First-principles data

compound	system	functional	remark	thermodynamically stable charge state for E_F at the GaN valence band maximum [e]	stable charge state at the CBM of GaN [e]
N vacancy near the interface of Si3N4 deposited on the polar faces of GaN	depth 1.4 Å in a-Si3N4 from interface 2 with the N face (000-1) of GaN	HSE	one site in one model; shallow levels aren't counted	1	-1